Simulation summary

crystal & symmetry & case & method & conduction band minimum below the vacuum level [eV] \\
\hline
ordered KHgAs0.5Sb0.5(11-20) surface & No. 156 & 4.7 Å slab & HSE06 & 2.17 \\